{"formula": "Cs3CdPu2S6", "sg": "C2/m", "xc": "HSE06 hybrid DFT", "theoretical least direct gap [eV]": 0.22}
{"formula": "BiMg₁₄Si", "sg": "P6̄m2, hexagonal", "xc": "r2SCAN meta-GGA", "electrons outside the atoms per formula unit": 7.90}
{"formula": "Sb₂SnTe₄", "sg": "Cmcm, orthorhombic", "xc": "r²SCAN+rVV10", "nearest neighbours (Sn–Te) [Å]": 2.95, "nearest neighbours (Sb–Te) [Å]": 2.97}
{"formula": "HfTiZnIn", "sg": "P4mm", "xc": "r2SCAN meta-GGA", "site moments (Hf) [μB]": 0.09, "site moments (Ti) [μB]": 0.88}
{"formula": "Fe₅O₁₂Yb₃", "sg": "Ia3̄d, cubic", "xc": "r²SCAN+U", "sizes of spin moments (with spin-orbit coupling, Yb) [μB]": 0.82, "net spin moment (with spin-orbit coupling) [μB per formula unit]": 2.23}
{"formula": "Br₆CsMnPm", "sg": "P312, trigonal", "xc": "r²SCAN+U+rVV10", "net moment without 4f moments [μB per formula unit]": 5, "magnetisation without 4f moments [T]": 0.16}
{"formula": "CrMn₃Pt₁₂", "sg": "P4/mmm, tetragonal", "xc": "r2SCAN meta-GGA", "net moment [μB/atom]": 1.0}
{"formula": "Cu₄PtY", "sg": "F4̄3m, cubic", "xc": "r2SCAN meta-GGA", "nearest neighbours (Cu–Cu) [Å]": 2.46, "nearest neighbours (Pt–Cu) [Å]": 2.90, "nearest neighbours (Y–Cu) [Å]": 2.90}
{"formula": "F₂Mn₃O₄Si", "sg": "Pnma, orthorhombic", "xc": "r²SCAN+U", "electron density of states mass [m_e]": 0.45, "effective density of conduction states at 300 K [per cm³]": 7.5e+18, "distance to the next conduction band of its spin [eV]": 1.27, "hole mass [m_e]": 4.3, "hole density of states mass [m_e]": 5.5, "effective density of valence states at 300 K [per cm³]": 3.2e+20}
{"formula": "Li₂Rb₂Te₄Zr", "sg": "C222, orthorhombic", "xc": "HSE06 hybrid DFT", "theoretical least direct gap [eV]": 2.25, "theoretical band gap with spin-orbit coupling [eV]": 2.22, "theoretical least direct gap with spin-orbit coupling [eV]": 2.22}
{"formula": "C₈H₆Br₄", "sg": "P1̄, triclinic", "xc": "r²SCAN+rVV10", "shear modulus [GPa]": 5.4, "Young's modulus [GPa]": 14.0, "Poisson ratio": 0.30, "density [g/cm³]": 2.74, "hydrostatic bulk modulus [GPa]": 11.5, "universal anisotropy index": 1.6}
{"formula": "As₄BaSr₅", "sg": "C2/m, monoclinic", "xc": "HSE06 hybrid DFT", "theoretical band gap [eV]": 0.5}
{"formula": "AgF₁₂Rb₆", "sg": "R3̄, rhombohedral", "xc": "r2SCAN meta-GGA", "energy above hull [meV/atom]": 65, "cohesive energy [eV/atom]": 3.08, "density [g/cm³]": 3.43}
{"formula": "La₆S₃Se₂Si", "sg": "C2/m, monoclinic", "xc": "r²SCAN+rVV10", "remark": "metallic, and in good metals electrons carry most of the heat", "bulk over shear modulus": 1.84, "longitudinal sound speed [km/s]": 4.83, "transverse sound speed [km/s]": 2.71, "mean sound speed [km/s]": 3.01, "Debye temperature [K]": 299, "minimum lattice thermal conductivity [W/(m K)]": 0.63}
{"formula": "Ge₂Pt₃Si₂", "sg": "C2/m, monoclinic", "xc": "r2SCAN meta-GGA", "energy of formation [eV/atom]": -0.5}
{"formula": "EuO₄Sb", "sg": "P2₁/c, monoclinic", "xc": "HSE06 hybrid DFT", "theoretical least direct gap [eV]": 3.58}
{"formula": "Al₂AuFe", "sg": "P4/mmm, tetragonal", "xc": "r2SCAN meta-GGA", "states at the Fermi level per eV per atom of its element (Fe 3d)": 0.94, "states at the Fermi level per eV per atom of its element (Au 5d)": 0.047, "states at the Fermi level per eV per atom of its element (Al 3p)": 0.18}
{"formula": "LaNa₃Nd₂Se₆", "sg": "C2/m, monoclinic", "xc": "r²SCAN+rVV10 shifted to the HSE06 gap", "remark": "4f levels left out", "onset of direct absorption at 1 per μm [eV]": 3.29, "theoretical onset above band gap [eV]": 0.68, "onset of direct absorption at 10 per μm [eV]": 3.36, "direct absorption at 589 nm [per μm]": 0.00, "efficiency of an ideal solar cell 0.5 μm thick by direct absorption [%]": 1.9}
{"formula": "La₆P₂SnTe₃", "sg": "C2/m, monoclinic", "xc": "r²SCAN+rVV10", "band centre from the Fermi level (filled shells, Sn 5p) [eV]": -1.23, "electrons per atom (filled shells, P 3p)": 3.8, "band centre from the Fermi level (filled shells, P 3p) [eV]": -2.58, "electrons per atom (filled shells, Te 5s)": 1.6, "band centre from the Fermi level (filled shells, Te 5s) [eV]": -11.79, "electrons per atom (filled shells, Te 5p)": 4.4}
{"formula": "AlCu₂GaSr", "sg": "P4/nmm, tetragonal", "xc": "r2SCAN meta-GGA", "permittivity at 633 nm (ε1)": -15, "permittivity at 633 nm (ε2)": 12}
{"formula": "AgGaMg₂", "sg": "P4/mmm, tetragonal", "xc": "r2SCAN meta-GGA", "width of hyperbolic range [eV]": 0.00, "mean interband ε2 from 800 to 2500 nm": 39}
{"formula": "CsF₆Hg", "sg": "C2/m, monoclinic", "xc": "HSE06 hybrid DFT", "theoretical least direct gap [eV]": 1.71, "theoretical band gap with spin-orbit coupling [eV]": 1.62}
{"formula": "Mg2InGe", "sg": "P21/m", "xc": "r2SCAN meta-GGA", "mean interband ε2 from 800 to 2500 nm": 33}
{"formula": "NH4CdCl3-type rubidium tin iodide", "xc": "r²SCAN+rVV10", "energy above hull [meV/atom]": 0.0, "cohesive energy [eV/atom]": 2.76, "density [g/cm³]": 4.71, "formation energy with spin-orbit coupling [eV/atom]": -1.011}